Simulation summary

Hartree-Fock run on Li17CoO18 (R3m), far pair (remark: doubtful: it includes the strain energy of another functional's geometry) finished: interaction energy of the pair (negative for attraction) = -3.263 eV
r2SCAN meta-GGA run on Y2CuAgSe4 (Pm, no. 6) finished: mean distance from Cu to its 4 nearest neighbours = 2.496 Å, mean distance from Ag to its 4 nearest neighbours = 2.644 Å
r2SCAN meta-GGA run on RhCoNiAl3(11-20) surface (P3m1, no. 156), 4.1 Å thick layer (remark: doubtful) finished: work function = 4.86 eV
HSE06 hybrid DFT run on Zn3Se2Te (P3m1), neutral O interstitial, 48-atom cell, from the pure elements (remark: doubtful: it includes the strain energy of another functional's geometry) finished: formation energy = -0.12 eV
SOGGA run on AgSn4(101) surface (P4/nbm, no. 125), 4.4 Å thick layer (remark: doubtful) finished: density of states within about 0.2 eV of the Fermi level = 0.392 states/eV per atom
r2SCAN meta-GGA run on MnPd4 (I4/m), (001) surface, 3.9 Å film (remark: not the ground state) finished: net magnetic moment = 1.04 μB/atom
DFT (PBEsol) run on Ni2Ga2Al(11-20) surface (P-3m1, no. 164), 8.0 Å thick layer finished: density of states within about 0.2 eV of the Fermi level = 0.427 states/eV per atom
DFT (PBEsol) run on MgZr6N (P-1, no. 2), neutral Zr self-interstitial (Zr_{i}), 24-atom supercell finished: density of states within about 0.4 eV of the Fermi level = 0.961 states/eV per atom
PET-OMat-S (machine-learned potential) run on W8Ge2GaSi13 (Imm2, no. 44), long dopant–dopant distance finished: interaction energy of the pair (negative for attraction) = 0.179 eV
HSE06 hybrid DFT run on Cu2HgSnTe4 (I-42m, no. 121), Ge-on-Hg substitution (Ge_{Hg}), substituted fraction x = 1/4 finished: calculated gap between filled and empty levels = 0.000 eV
PBEsol+DMFT run on SnZnCrSe4 (Imma), Ge substituting for Sn, 1 in 4 finished: largest lasting moment of a d shell in the paramagnet = 3.474 μB, largest instantaneous moment of a d shell = 3.668 μB
r2SCAN+rVV10 run on TaMo3Se7Te (Cm, no. 8) finished: lattice constant a = 26.90 Å, lattice constant b = 3.377 Å, lattice constant c = 5.847 Å